Simulation summary

1. Al2Lu (space group #227), disorder due to antisite defects, long-range order parameter S = 0.01, with 1 fully ordered and 0 fully disordered: r2SCAN on PBEsol geometries (remark: the lattice partly rebuilt itself on relaxing; a cell changed shape, which a film might not allow) N(E_F) 0.52 states/(eV atom), per-atom energy increase over the pristine crystal 0.294 eV/atom
2. Bi adatom on a free-standing 1H-WSe2 monolayer containing a single top-layer Se vacancy: rev-vdW-DF2 on r2SCAN+rVV10 geometries (remark: the same calculation in r2SCAN+rVV10 missed its lab check) adsorption energy at the most stable site, relative to the isolated atom (positive = bound) 2.99 eV, saddle-point energy for permeation relative to the free atom 4.42 eV, energy at the global minimum site vs. adatom on the pristine sheet -2.66 eV, E_TS for penetration vs. adatom on the pristine sheet 4.75 eV
3. the gas-phase dissociation Ir(iPr-amd)(CO) → Ir(iPr-amd) + CO, iPr-amd: N,N'-diisopropylacetamidinato: PBE0-D3(BJ)//ωB97X-D3(BJ) (remark: not checked against measurements) BDE(0 K) 3.39 eV
4. amorphous In-Ga-Zn oxide (In:Ga:Zn = 2:2:1), O atom (bonded to 3 Ga; 3.17 Å from the defect) at interstitial H (charge +1; as a hydroxyl; nearest metals Ga at 2.3 Å, Ga at 2.5 Å, Ga at 2.5 Å, In at 2.6 Å and Zn at 3.0 Å): HSE06 on r2SCAN geometries (remark: such values missed their lab check; a learned potential made the glass) C_Q(¹⁷O) -2.97 MHz
5. tetragonal (P42/nmc) Hf0.5Zr0.5O2 with Ge on 6.25% of the cation sites, clamped to the polar phase's (001) plane at +1% biaxial strain, in its own lowest orientation, one quasi-random Hf15Zr15Ge2O64 cell: r2SCAN+rVV10 (remark: this method missed its lab check; the tetragonal cell is distorted, and is tetragonal only on average) mean strain-clamped static permittivity, electronic plus ionic 33.4, static permittivity normal to the film at fixed strain, with its fourfold axis in the film's plane 39.8, ε_min^S (static, smallest principal value) 18.8, intermediate principal low-frequency dielectric constant at constant strain, ionic plus electronic 32.4, largest eigenvalue of the static dielectric tensor at fixed strain 49.0
6. SiH2I on the Si-terminated (10-12) surface of NbSi2: RPBE//rev-vdW-DF2 (remark: the same calculation in rev-vdW-DF2 missed its lab check; a bond is so stretched that an adsorbate may be little more than its pieces) formation energy referenced to gas-phase SiH4, HI and H2 -1.18 eV
7. amorphous InGaZnO4 capped with amorphous SiO2, model's 6 O atoms bonded to two In and one Si in the amorphous SiO2 in a stack: PBEsol on HSE06 geometries (remark: atoms' shifts narrowly missed their lab check; one small model of the interface; includes this model's interface dipole) mean initial-state O 1s binding energy shift relative to the average in the amorphous InGaZnO4 interior -0.13 eV, lowest initial-state O 1s BE shift with respect to the average line position inside the a-InGaZnO4 -0.79 eV, maximum initial-state O 1s core-level shift relative to the mean line inside the amorphous InGaZnO4 0.40 eV
8. InGaZnO4 in the amorphous phase, Ga atom (neighbours O at 1.85 and 1.89 Å; H at 1.55 Å; nearest metal Zn at 2.69 Å; 1.55 Å from the defect) at an O vacancy holding one H (charge 0; as H on metal; the missing O was bonded to 1 In, 1 Ga and 1 Zn; nearest metals Ga at 1.6 Å, In at 1.8 Å, Ga at 2.6 Å, Ga at 3.5 Å and Ga at 3.6 Å): LAK on r2SCAN geometries (remark: a learned potential made the glass; the structure isn't a minimum in HSE06; this form is never the stable one in HSE06) s-orbital spin population in the atom's PAW sphere 0.003 electrons, α minus β p-electron population in the atom's PAW sphere 0.119 electrons, d-orbital spin population in the atom's PAW sphere 0.017 electrons
9. a-In-Zn-O (In:Zn = 1:5) containing an O_i defect, at a site where it rests at charge 0 as a peroxide ion, with O bonded to In at 2.19 Å, Zn at 2.32 Å, and O bonded to Zn at 1.99 Å, Zn at 2.02 Å, In at 2.34 Å: DD-PBE0 (remark: a learned potential made the glass; not checked against measurements, and a related check on crystals missed; one site in one model; includes a lasting rearrangement of the glass) transition level (2-/0) below E_c 1.37 eV, transition level (2-/0) above E_v 1.39 eV
10. Mo(110), with half a layer of O in threefold hollows (2×1), O atom (bonded to H and C; donating an H bond to O) of intact adsorbed CF3COOH, coverage 0.89 per nm²: PBEsol ΔSCF on r2SCAN+rVV10 geometries (remark: its lab check passed, but had no case like this; at best metastable, as a reacted form is lower) O 1s core-electron binding energy (CEBE) from E_F on a scale anchored to one measured line 533.10 eV
11. the gas-phase dissociation C2H2 → CH + CH, parent molecule: acetylene: CCSD(T)//ωB97X-D3(BJ) (remark: not checked against measurements) BDE(0 K) 9.77 eV
12. OH-terminated amorphous HfO2 (6.7 OH nm⁻²), (cyclopentadienyl)tris(dimethylamido)hafnium adsorbed on a full inhibitor layer of iodoethane (bound by EtI → C2H5* + I*; 1.7 per nm²), lateral cell area: 1.19 nm²: r2SCAN+rVV10 (remark: one patch of a glass that a learned potential made) shortest adsorbate–surface H–Hf distance (H of the adsorbate, Hf of the surface) 3.21 Å, z-position of the precursor Hf relative to the top heavy atom of the undisturbed layer 2.0 Å, net Bader charge of the adsorbed molecule 0.01 e
13. Ru(0001) (clean surface), F atom (in F5Mo; bonded to Mo, and to Ru of the surface; F-Mo 2.11 Å, F-surface Ru 2.16 Å; one of 2 alike) of the adsorbed product of the step MoF6 → MoF5* + F*, adsorption density 0.99 nm⁻²: PBEsol ΔSCF on r2SCAN+rVV10 geometries (remark: its lab check passed, but had no case like this; the product may have lower forms) F 1s core-electron binding energy (CEBE) from E_F on a scale anchored to one measured line 683.45 eV
14. wurtzite Al0.75Sc0.25N doped with Si (12.5% of cation sites), charge-compensated by cation vacancies (4.17% of cation sites), stress-free, Al28Sc12Si6N48 SQS supercell, one configuration, monodomain: r2SCAN+rVV10 frozen-ion piezoelectric constant e33 -0.43 C/m2, piezoelectric tensor component e33, internal-displacement contribution 2.69 C/m2, C33 (clamped-ion) 406 GPa
15. conversion of Si(NH2)4 and H2O2 to NH3 and Si(NH2)3(OOH) in an aqueous medium, pure water as a continuum only, non-dissociated solutes at 1 mol/L: LC-ωPBE-D3(BJ)/SMD//B3LYP-D4 (remark: checked against only a few measurements) ΔG_rxn at 25 °C -32.8 kJ mol⁻¹
16. a shorted capacitor of polar (Pca21) ZrO2 (001) between Ta-ended TaC(111) electrodes, 8 cation planes thick, rock-salt TaC strained to fit the film, abrupt single-domain model, polarization counted from cubic fluorite: PBEsol on r2SCAN+rVV10 geometries (remark: the same calculation in HSE06 missed its lab check) electron Schottky barrier height with polarization pointing away from the interface 0.76 eV, electron Schottky barrier height with polarization pointing toward the interface 1.29 eV, hole barrier height for polarization directed away from the interface 3.11 eV, depth of the valence-band maximum below the electrode Fermi level (P toward the interface) 2.57 eV
17. HfSi (space group Pnma), (111) surface, outer planes as cut: Si/Hf/Si/Si at depths of 0.0/0.1/0.8/1.2 Å, axes: 6.9 × 3.8 × 5.2 Å: r2SCAN+rVV10//rev-vdW-DF2 (remark: not checked against measurements) surface formation energy (at mid-range chemical potentials) 2.53 J/m2
18. pristine (0001) face of the α polymorph of Al2O3, ordered monolayer of the thiol C11H24S (R-SH → RS* + H*, R = undecyl, H* on a surface anion), grafting density 3.41 molecules/nm², 2 per simulation cell: BEEF-vdW on rev-vdW-DF2 geometries (remark: this kind of calculation missed its lab check; such changes were mostly too negative) work function change upon coating (vacuum level shift, no band bending) 1.02 eV
19. hydrolysis of the Si–O bond of Si(CH3)3-OSiH3 (a low-k organosilicate cluster model) in aqueous solution, 3 additional explicit water molecules, pure water, direct pathway without an adduct: DLPNO-CCSD(T)/CBS//B3LYP-D4 plus ωB97M-V/SMD solvation (remark: this method missed its lab check; the change with temperature is unreliable) per-bond log10 TST rate (rate in s⁻¹) in water alone at T = 80 °C -12.6, per-bond log10 TST rate (rate in s⁻¹) in water alone at T = 160 °C -9.4
20. gas-phase dissociation SiH2(NHtBu)⁺ → SiH2⁺ + NHtBu: ωB97M-V//ωB97X-D3(BJ) (remark: not checked against measurements) D(0 K) 6.06 eV
21. one F atom replacing one O atom in amorphous In-Ga-Zn oxide (In:Ga:Zn atomic ratio 1:3:6), defect charge +1, fluoride anion with Ga–F bonds of 1.91 Å and 1.92 Å: r2SCAN (remark: a learned potential made the glass) highest harmonic wavenumber of the defect with the host atoms frozen 457 cm^-1, Bader effective charge of that F -0.79 e
22. BN_ads → B_ads + N_ads on tetragonal-phase WSi2(112), Si-terminated: harmonic transition-state theory on r2SCAN+rVV10//rev-vdW-DF2 (remark: the same calculation in rev-vdW-DF2 missed its lab check on barriers; the surface itself rearranges) decadic logarithm of the forward rate coefficient in s⁻¹ at 200 °C -3.9, decadic logarithm of the forward rate coefficient in s⁻¹ at 300 °C -1.0, decadic logarithm of the forward rate coefficient in s⁻¹ at 400 °C 1.1
23. Hf0.5Zr0.5O2 with the monoclinic P21/c structure and 6.25% cationic substitution by Ti, film constrained in plane to the (001) net of the polar phase, biaxially strained by 0%, own lowest-energy orientation, alloy modeled by one Hf15Zr15Ti2O64 SQS: HSE06 on r2SCAN+rVV10 geometries (remark: not checked against measurements) computed electronic band gap (counting any defect levels) 4.73 eV
24. splitting of chemisorbed CHNH2 into adsorbed CNH2 and a hydrogen adatom on Si-terminated Mo3Si(110): optB88-vdW//rev-vdW-DF2 (remark: the same calculation in rev-vdW-DF2 missed its lab check) energy barrier for the surface reaction from the adsorbed initial state 1.06 eV
25. F2 on the bare MgO(100) surface, coverage 0.71 per nm², reacted: split into 2 × F (on Mg), 1 F-F bond opened: r2SCAN+rVV10 (remark: not checked against measurements) reactive adsorption energy relative to the gas-phase molecule (negative = exothermic) -4.34 eV
26. RuCpEt(CO)2 adsorbed on hydroxylated monoclinic ZrO2(-111), with 4.5 bridging OH per nm², associative (non-dissociative) adsorption at 0.75 nm⁻²: RPBE-D3//r2SCAN+rVV10 (remark: not checked against measurements) E_slab+ads − E_slab − E_ads,free -0.74 eV
27. B20 CoSi (space group P213): PBEsol (remark: not checked against measurements) squared intraband plasma frequency in energy units, ħ²ω_p² 0.711 eV²
28. otherwise bare GaN(10-10), reaction OH* → O* + H* (decomposition of an adsorbed fragment; the group's H moves to a surface N atom that is three or more bonds from its site, and its O atom bonds to a surface Ga atom that is two bonds from its site) at two bonded surface atoms (Ga-OH and N-H), 1.32 nm² slab cell: HSE06-D3(BJ)//r2SCAN+rVV10 (remark: not checked against measurements) reaction energy 0.91 eV, reaction energy to the product at the most stable site found 0.43 eV
29. clean Si0.75Ge0.25(001)-2×1, strained to the lattice of Si (−1.0%), reaction As (adatom) + Si (top layer) → As (top layer) + Si (adatom) (an adatom's exchange into the top layer), 2.36 nm² cell: HSE06-D3(BJ)//r2SCAN+rVV10 (remark: not checked against measurements; a bare dimer is flat rather than buckled in some state; one random arrangement of the alloy) reaction energy 0.30 eV, reaction energy to the product at the most stable site found -0.30 eV
30. amorphous In-Ga-Zn oxide (In:Ga:Zn = 4:2:3), O atom (neighbours Zn at 2.02 Å (which has 4 O), Zn at 2.07 Å (4 O), In at 2.16 Å (4 O), In at 2.19 Å (5 O); 2.82 Å from the defect) at an O vacancy (charge +1; the missing O was bonded to 2 In and 2 Zn; nearest metals In at 2.0 Å, Zn at 2.2 Å, Zn at 2.6 Å, In at 3.2 Å and In at 3.5 Å): r2SCAN (remark: a learned potential made the glass; it may ionize in a larger cell; this form is never the stable one in HSE06) s-orbital spin population in the atom's PAW sphere 0.011 electrons, α minus β p-electron population in the atom's PAW sphere 0.056 electrons
31. In2O3 in the amorphous phase, O atom (bonded to 3 In; 3.03 Å from the defect) (the lower in shift of 2 such) at an O vacancy (charge 0; the missing O was bonded to 4 In; nearest metals In at 1.6 Å, In at 1.8 Å, In at 2.2 Å, In at 2.5 Å and In at 3.6 Å): r2SCAN (remark: not checked against measurements; a learned potential made the glass; with the core hole its sign may differ) O 1s binding energy shift without final-state effects, relative to the O average in the defect-free film -0.69 eV, O 1s binding energy shift in the initial-state approximation, relative to the same atom without the defect 0.24 eV
32. NiSi (space group Pnma), antisite disorder, long-range order parameter 0.50, where 1 is ordered and 0 random: r2SCAN on PBEsol geometries (remark: the lattice partly rebuilt itself on relaxing; a cell changed shape, which a film might not allow) approx. Ni share of PDOS(E_F) 83 %, approx. Si share of PDOS(E_F) 17 %